Task: estimate the r2SCAN result for the (11-20) surface of KCd2Zn2As3 (R-3m) (8.4 Å slab).
Answer: VBM depth below vacuum 4.25 eV

Task: estimate the r2SCAN result for a thin film exposing the (11-20) face of BaMoF6 (about 11 Å thick, orientation given in the ordered crystal's axes, with hydrogen in place of the outermost fluorine).
Answer: VBM depth below vacuum 5.45 eV

Q: What does HSE06 give for the (1 0 0) surface of MgCd2S2Se (Imm2) (6.2 Å slab)?
A: The VBM depth below vacuum is 6.52 eV.

Q: What does PBEsol give for the V_S^× defect (site 2 of 4) in a sheet of Sn2PtS4Se2 (calculated in a cell of 27 atoms) (remark: doubtful)?
A: The VBM depth below vacuum is 5.29 eV.

Q: What does HSE06 give for a thin film exposing the (110) face of Cs2In2As2S (≈12-Å-thick layer, indices in the ordered crystal's lattice basis)?
A: The VBM depth below vacuum is 3.78 eV.

Q: What does r2SCAN give for the (1 0 0) surface of Sc2Ga3AlN6 (C2/m) (13.6 Å slab)?
A: The VBM depth below vacuum is 4.30 eV.

Task: estimate the HISS result for a 2D form of Pt3Se4Te2 (remark: doubtful).
Answer: VBM depth below vacuum 5.42 eV

Q: What does vdW-DF-cx give for a 2D form of Sc2Bi2Sb2Te9 (Cm) (1 monolayer)?
A: The VBM depth below vacuum is 5.15 eV.

Task: estimate the HISS result for the (0 1 0) surface of BaCu2Sb2Se6 (P-1) (13.6 Å slab).
Answer: VBM depth below vacuum 6.13 eV

Task: estimate the PBEsol result for the (1 0 0) surface of RbCaSb (P4/nmm) (10.7 Å slab).
Answer: VBM depth below vacuum 3.33 eV

Q: What does vdW-DF2 give for the (1 1 0) surface of Ca2Ti2SnO8 (C2/m) (10.5 Å slab)?
A: The VBM depth below vacuum is 6.54 eV.

Task: estimate the r²SCAN+rVV10 result for the Se_Te^× defect (next to 2 Mo and 1 W) in a sheet of WMo2Se3Te3 (calculated in a cell of 27 atoms) (remark: doubtful).
Answer: VBM depth below vacuum 5.13 eV

Q: What does PBEsol+D3(BJ) give for the (0 1 0) surface of AgZnGaSe3 (Cm) (6.0 Å slab)?
A: The VBM depth below vacuum is 5.62 eV.

Task: estimate the rev-vdW-DF2 result for the (11-20) surface of Sn2Ge3SeTe4 (R3m) (4.3 Å slab).
Answer: VBM depth below vacuum 4.94 eV

Task: estimate the LDA result for the (1 0 0) surface of Li2TlAsS4 (I-42m) (16.5 Å slab).
Answer: VBM depth below vacuum 6.08 eV

Q: What does PBEsol give for the (010) surface of MgCd3Te4 (Cm) (11.5 Å film)?
A: The VBM depth below vacuum is 5.48 eV.

Task: estimate the HSE06 result for the (0 1 0) surface of RbKSe5 (Cm) (21.0 Å slab) (remark: doubtful: the cells may differ in a second way, such as a distortion that only some of them made, so their differences needn't come from the stated change).
Answer: VBM depth below vacuum 4.76 eV

Task: estimate the sX-LDA result for the (100) surface of Zn5S3Se2 (Imm2) (7.7 Å film).
Answer: VBM depth below vacuum 6.75 eV

Q: What does PBEsol give for the (0 1 0) surface of Ag2SnSe3 (Imm2) (6.3 Å slab)?
A: The VBM depth below vacuum is 5.13 eV.

Q: What does r2SCAN give for a 2D form of Ge2O3 (R-3) (1 monolayer)?
A: The VBM depth below vacuum is 6.27 eV.

Task: estimate the WC result for the (1 0 0) surface of SnHg3Se4 (I-42m) (15.7 Å slab).
Answer: VBM depth below vacuum 4.52 eV

Task: estimate the rVV10 result for a 2D form of B7N4P3 (Cm) (1 monolayer).
Answer: VBM depth below vacuum 4.42 eV

Task: estimate the WC result for a 2D form of TiMo2S5Se.
Answer: VBM depth below vacuum 6.09 eV

Task: estimate the r2SCAN result for the (11-20) surface of Ga3AlP2Sb2 (R3m) (10.2 Å slab).
Answer: VBM depth below vacuum 5.03 eV